First-principles data

OH-terminated α-cristobalite SiO₂(101) bearing 4.9 single Si–OH groups per square nanometer, C atom (in C5H14OSbSiTe; bonded to 2 H, O and C) of the adsorbed product of the step O-Sb(OEt)2* + Te(SiMe3)2 → O-Sb(OEt)(Te(SiMe3))* + SiMe3(OEt) (earlier: Sb(OEt)3 binds at O-H and loses OEt as EtOH), surface coverage 0.61 nm⁻² by r2SCAN on r2SCAN+rVV10 geometries (remark: the product may have lower forms; less sure, as electrons probably drifted into a level that the hole pulls down) → Bader charge of C (with the core hole, counting its charge) -0.58 e, adsorbate's gain of Bader electrons with the core hole (which overstates the charge transfer) 0.09
OH-terminated m-ZrO₂(1̄11) (4.5 bridging OH nm⁻²), C atom (bonded to 2 H, C and Si) of intact adsorbed Si(nPr)Cl3, surface coverage 0.75 nm⁻² by r2SCAN on r2SCAN+rVV10 geometries (remark: partly dissociated, with a bond stretched by over 18%; at best metastable, as a reacted form is lower; a bond of the surface opens) → Bader charge of C (ground state) -0.59 e, Bader charge of C (with the core hole, counting its charge) -1.35 e, adsorbate's gain of Bader electrons with the core hole (which overstates the charge transfer) 0.16
monoclinic HfO₂ with a fluorinated (001) face carrying bridging fluorine at an areal density of 7.6 nm⁻², C atom (in C5HF6O2; bonded to 3 F and C; C-F 1.33 to 1.34 Å, C-C 1.54 Å) of reacted hexafluoroacetylacetone (enol) (split into C5HF6O2 (on Hf) and H (on O)), surface coverage 0.95 nm⁻² by r2SCAN on r2SCAN+rVV10 geometries (remark: one of several forms of this termination; the surface is metastable, as it has a lower form; other products may be lower) → Bader charge of C (ground state) 1.86 e, Bader charge of C (with the core hole, counting its charge) 0.90 e, adsorbate's gain of Bader electrons with the core hole (which overstates the charge transfer) 0.11